With r2SCAN, we obtain for Sr3DyRhO6 [R-3c] (T = 300 K) a frequency at 50% cumulative lattice thermal conductivity of 66 cm⁻¹ and a frequency at 90% cumulative lattice thermal conductivity of 162 cm⁻¹. Calculations on ZnIr2S4 [Fd-3m] (T = 600 K) with r2SCAN yield a frequency at 50% cumulative lattice thermal conductivity of 59 cm⁻¹ and a frequency at 90% cumulative lattice thermal conductivity of 105 cm⁻¹. Calculations on Ce3AgGeS7 [P63] (at 300 K) with r2SCAN yield a frequency at 50% cumulative lattice thermal conductivity of 42 cm⁻¹ and a frequency at 90% cumulative lattice thermal conductivity of 90 cm⁻¹. Calculations on LiSrGaN2 [C2/m] (T = 600 K) with r2SCAN yield a frequency at 50% cumulative lattice thermal conductivity of 51 cm⁻¹ and a frequency at 90% cumulative lattice thermal conductivity of 166 cm⁻¹. With r2SCAN+U, we obtain for La4Ni3O8 [I4/mmm] (T = 300 K) a frequency at 50% cumulative lattice thermal conductivity of 80 cm⁻¹ and a frequency at 90% cumulative lattice thermal conductivity of 363 cm⁻¹. Calculations on FeCrTeO6 [P42nm] (at 300 K) with r2SCAN+U yield a frequency at 50% cumulative lattice thermal conductivity of 86 cm⁻¹ and a frequency at 90% cumulative lattice thermal conductivity of 180 cm⁻¹. With r2SCAN, we obtain for Sr2Si2O5(OH)2·H2O [Fdd2] (at 300 K) a frequency at 50% cumulative lattice thermal conductivity of 58 cm⁻¹ and a frequency at 90% cumulative lattice thermal conductivity of 153 cm⁻¹. Calculations on Na4ScSbO6 [C2] (T = 300 K) with r2SCAN yield a frequency at 50% cumulative lattice thermal conductivity of 71 cm⁻¹ and a frequency at 90% cumulative lattice thermal conductivity of 214 cm⁻¹. Calculations on Ce2(CN2)NCl [Cmmm] (T = 300 K) with r2SCAN yield a frequency at 50% cumulative lattice thermal conductivity of 58 cm⁻¹ and a frequency at 90% cumulative lattice thermal conductivity of 157 cm⁻¹. With r2SCAN, we obtain for Sr3Al3N5 [P-1] (T = 600 K) a frequency at 50% cumulative lattice thermal conductivity of 56 cm⁻¹ and a frequency at 90% cumulative lattice thermal conductivity of 342 cm⁻¹. With r2SCAN, we obtain for BaGd2PtO5 [P4/mbm] (at 300 K) a frequency at 50% cumulative lattice thermal conductivity of 62 cm⁻¹ and a frequency at 90% cumulative lattice thermal conductivity of 305 cm⁻¹. With r2SCAN, we obtain for BaCrS2 [P4/nmm] (T = 300 K) a frequency at 50% cumulative lattice thermal conductivity of 55 cm⁻¹ and a frequency at 90% cumulative lattice thermal conductivity of 209 cm⁻¹. Calculations on Bi2MgPdO6 [P21/c] (at 300 K) with r2SCAN yield a frequency at 50% cumulative lattice thermal conductivity of 41 cm⁻¹ and a frequency at 90% cumulative lattice thermal conductivity of 155 cm⁻¹. With r2SCAN+U, we obtain for Sm2MnTiO6 [P21/c] (T = 300 K) a frequency at 50% cumulative lattice thermal conductivity of 53 cm⁻¹ and a frequency at 90% cumulative lattice thermal conductivity of 181 cm⁻¹. With r2SCAN+U, we obtain for BaDy2MnO5 [Pnma] (T = 300 K) a frequency at 50% cumulative lattice thermal conductivity of 49 cm⁻¹ and a frequency at 90% cumulative lattice thermal conductivity of 155 cm⁻¹. With r2SCAN, we obtain for Sr2GaTaO6 [C2/m] (T = 600 K) a frequency at 50% cumulative lattice thermal conductivity of 142 cm⁻¹ and a frequency at 90% cumulative lattice thermal conductivity of 386 cm⁻¹. With r2SCAN, we obtain for Pa6NpN12 [R-3] (at 300 K) a frequency at 50% cumulative lattice thermal conductivity of 58 cm⁻¹ and a frequency at 90% cumulative lattice thermal conductivity of 135 cm⁻¹. With r2SCAN, we obtain for SrMn2P2 [I4/mmm] (T = 300 K) a frequency at 50% cumulative lattice thermal conductivity of 69 cm⁻¹ and a frequency at 90% cumulative lattice thermal conductivity of 159 cm⁻¹. With r2SCAN+rVV10, we obtain for Cu2WSe4 [I-42m] (at 300 K) a frequency at 50% cumulative lattice thermal conductivity of 41 cm⁻¹ and a frequency at 90% cumulative lattice thermal conductivity of 83 cm⁻¹. Calculations on SnGeSe4 [P-42c] (T = 600 K) with r2SCAN+rVV10 yield a frequency at 50% cumulative lattice thermal conductivity of 29 cm⁻¹ and a frequency at 90% cumulative lattice thermal conductivity of 81 cm⁻¹. With r2SCAN, we obtain for Ca3SeO6 [R-3] (T = 600 K) a frequency at 50% cumulative lattice thermal conductivity of 72 cm⁻¹ and a frequency at 90% cumulative lattice thermal conductivity of 161 cm⁻¹. Calculations on NiGe(BO3)2 [R-3] (T = 300 K) with r2SCAN+U yield a frequency at 50% cumulative lattice thermal conductivity of 116 cm⁻¹ and a frequency at 90% cumulative lattice thermal conductivity of 238 cm⁻¹. Calculations on BaP15 [P-1] (T = 300 K) with r2SCAN+rVV10 yield a frequency at 50% cumulative lattice thermal conductivity of 43 cm⁻¹ and a frequency at 90% cumulative lattice thermal conductivity of 170 cm⁻¹. Calculations on MnGaNbO6 [P42nm] (T = 300 K) with r2SCAN+U yield a frequency at 50% cumulative lattice thermal conductivity of 90 cm⁻¹ and a frequency at 90% cumulative lattice thermal conductivity of 239 cm⁻¹.